Computed values

WB, film, in (100) orientation,, thickness ≈ 10 Å, Fe substituted for the outermost W | r2SCAN meta-GGA (remark: doubtful) | vacuum work function: 4.49 eV
(010) monoclinic Mg<sub>3</sub>ZnO<sub>4</sub> surface in Cm, 4.9 Å thick layer | HISS (remark: doubtful: it includes the strain energy of another functional's geometry) | E<sub>surf</sub>: 1.44 J/m2
CaRuO<sub>3</sub>, film, in (001) orientation,, thickness ≈ 8 Å, S substituted for the outermost O | DFT (PBEsol) | mean nearest-neighbour distance: 2.061 Å | thickness excluding van der Waals radii: 8.898 Å | shortest interatomic distance between a substituted site and the remainder of the film: 2.198 Å
monoclinic Fe<sub>5</sub>CoGe<sub>6</sub> in P2/m, neutral iron-on-germanium antisite (Fe<sub>Ge</sub>) (next to 6 Fe), pure-element reservoirs, 24-atom supercell | PET-OMat-S (machine-learned potential) | formation energy: 0.93 eV
monoclinic HfNi<sub>11</sub>P in C2/m | PBEsol+DMFT | long-time d-shell moment in the paramagnet (maximum over sites): 0.205 Bohr magnetons | largest unscreened (instantaneous) d-shell local moment: 1.028 Bohr magnetons
rhombohedral perovskite LaNiO<sub>3</sub>, hafnium-for-nickel substitution (Hf<sub>Ni</sub>), with 12.5% hafnium | optB88-vdW | DOS within ~0.4 eV of E<sub>F</sub>: 0.295 states/eV per atom
(101) tetragonal Cu<sub>2</sub>ZrF<sub>8</sub> surface in I422, 9.4 Å thick layer | DFT (PBEsol) | valence band maximum below the vacuum level: 8.28 eV
BiSb5Se2Te7 in P3m1, As substituting for Se (3-fold site), 1 in 6 | optB88-vdW | calculated width of the largest electronic gap close to E<sub>F</sub>: 0.288 eV | calculated energy separation between the highest filled and lowest empty states: 0.000 eV
LiAgMn2TiSe6 in P312 | r2SCAN meta-GGA | atomic volume: 20.7 Å^3/atom
(10-10) trigonal Ti<sub>2</sub>TaC<sub>2</sub>N surface in P-3m1, 8.0 Å thick layer | WC (remark: doubtful: it includes the strain energy of another functional's geometry) | E<sub>surf</sub>: 3.83 J/m2
(11-20) rhombohedral SrNiAl<sub>2</sub> surface in R3m, 8.4 Å thick layer | r2SCAN meta-GGA | vacuum work function: 3.45 eV
Ni2AgAl3 in P3m1, Co substituting for Ni (6-fold site), 1 in 8 | SCAN (remark: doubtful: it includes the strain energy of another functional's geometry) | ΔE<sub>sub</sub>: 0.46 eV